Simulation summary

Calculations on triclinic Ag₂PbNpCl₈ (space group P-1) with r2SCAN+rVV10 yield a magnetic moment of 0.25 μ_B/atom.

With r2SCAN+rVV10, we obtain for triclinic C₁₂H₃₄Gd₂N₂O₂₆P₄ (space group P-1) a magnetic moment of 0.09 μ_B/atom.

Calculations on hexagonal Ba₃CoN₃ (space group P6₃/m) with r2SCAN meta-GGA yield a magnetic moment of 0.00 μ_B/atom.

With r2SCAN+U, we obtain for rhombohedral KMnP₃O₉ (space group R3) a magnetic moment of 0.00 μ_B/atom.

With r2SCAN meta-GGA, we obtain for Mn3Pd3Pt2 (space group Cmmm) a magnetic moment of 0.52 μ_B/atom.

With r2SCAN+U+rVV10, we obtain for monoclinic KWCl₆ (space group C2/c) a magnetic moment of 0.00 μ_B/atom.

Calculations on orthorhombic Rb₇ZrP₄ (space group Pmn2₁) with r2SCAN+rVV10 yield a magnetic moment of 0.08 μ_B/atom.

Calculations on Cs2InTiI6 (space group C2/m) with r2SCAN+U+rVV10 yield a magnetic moment of 0.00 μ_B/atom.

Calculations on BaEuMgTe3 (space group Cmcm) with r2SCAN+rVV10 yield a magnetic moment of 1.17 μ_B/atom.

Calculations on monoclinic Hf₂VNi₂Pd₂As₄ (space group Pm) with r2SCAN meta-GGA yield a magnetic moment of 0.00 μ_B/atom.

With r2SCAN+U, we obtain for monoclinic Zn₂MnSiO₆ (space group P2₁) a magnetic moment of 0.30 μ_B/atom.

With r2SCAN meta-GGA, we obtain for tetragonal Sc₂MnGe₂ (space group P4/mbm) a magnetic moment of 0.00 μ_B/atom.

Calculations on tetragonal Sr₄EuCl₁₀ (space group I4/mmm) with r2SCAN+rVV10 yield a magnetic moment of 0.47 μ_B/atom.

With r2SCAN+rVV10, we obtain for tetragonal NpOBr (space group P4/nmm) a magnetic moment of 0.00 μ_B/atom.

With r2SCAN+rVV10, we obtain for monoclinic LiZrCl₄ (space group P2/m) a magnetic moment of 0.03 μ_B/atom.

With r2SCAN+U, we obtain for cubic Mg₆NiO₈ (space group Fm-3m) a magnetic moment of 0.00 μ_B/atom.